DFT results

When Nb2 S8 Sn1 Ti1 [No. 156] is calculated with GFN1-xTB (tight binding) (remark: doubtful: it relaxed to a cell whose proportions differ from the given one's by over 8%), the electronic density of states near the Fermi level (within about 0.4 eV) is 0.778 states/eV per atom.

When Mo3 Nb1 Se8 [No. 25] is calculated with PBE+D3(BJ) (remark: doubtful), the electronic density of states near the Fermi level (within about 0.4 eV) is 0.279 states/eV per atom.